Computed values

ZrPtPd2 (P4/mmm) by HSE06 (remark: doubtful: the average over energy may be far from the value at the Fermi level itself, and can even change the other way) => D(E) averaged from about 0.4 eV below to about 0.4 eV above E_F 0.333 states/eV per atom
IrNi5Zn6 (Cmmm), (010) surface, 18.3 Å film by LDA => calculated band gap 0.00 eV
Nb₂CrMn (Fm3̄m), point defect V_Mn⁰, 32 atoms per supercell by PBEsol => D(E) averaged from about 0.4 eV below to about 0.4 eV above E_F 0.871 states/eV per atom
CaPd₄Bi₂ (P4₂/mnm), (100) slab, 12.0 Å thick film by MACE-MPA-0 (machine-learned potential) => surface energy per unit area 0.59 J/m2
Ta₅Ru₆Cu (Immm), (001) slab, 13.1 Å thick film by rev-vdW-DF2 => electron work function 5.10 eV
Sc₂Pd₂Ge (C2/c), (100) slab, 8.5 Å thick film by HSE06 => calculated band gap 0.00 eV
HfTa₅Mo₆ (Immm) by HSE06 => calculated band gap 0.00 eV
SrMgZn₂Si₂ (P3̄m1), (112̄0) slab, 8.4 Å thick film by r2SCAN => average nearest-neighbor distance 2.622 Å, film thickness (nucleus to nucleus) 6.557 Å, smallest interatomic separation 2.442 Å
IrRhCoAl3 (P4mm), (110) surface, 4.2 Å film by PBEsol+DMFT => calculated band gap 0.00 eV
MnRu₅Ga₄ (P4/mmm), (110) slab, 8.4 Å thick film by PBEsol => calculated band gap 0.00 eV
Ba3CaAu (R-3m), Hf substituting for Ca, 1 in 7 by PBEsol => D(E) averaged from about 0.4 eV below to about 0.4 eV above E_F 1.368 states/eV per atom
MnAl₄ (I4/m), (110) slab, 4.4 Å thick film by PBEsol => electron work function 4.07 eV
Ba₂UMnO₆ (Fm3̄m), point defect Mn_U⁰, 40 atoms per supercell by r2SCAN => net magnetic moment of the simulation cell (spin only) 21 Bohr magnetons, maximum local spin moment 4.234 Bohr magnetons
ordered Hf₀.₅Zr₁.₅S₃ (C2/m), point defect Te_S (site 2 of 2), substituted fraction x = 1/18 by AM05 (remark: doubtful: the cells may differ in a second way, such as a distortion that only some of them made, so their differences needn't come from the stated change) => D(E) averaged from about 0.4 eV below to about 0.4 eV above E_F 0.356 states/eV per atom
Ba₄ZnIn₂ (I4/mmm), point defect Mg_Zn, substituted fraction x = 1/4 by r2SCAN => lattice constant a 8.508 Å, unit-cell parameter c 8.293 Å, average of the 8 shortest interatomic distances from the doping site 3.768 Å, relative change in volume per atom 1.232 %
ordered Mg₀.₂₅Zn₀.₇₅Se₀.₅Te₀.₅ (Cm) by HSE06 => calculated largest eigenvalue gap in the neighborhood of the Fermi level 1.480 eV, calculated occupied-unoccupied gap 1.480 eV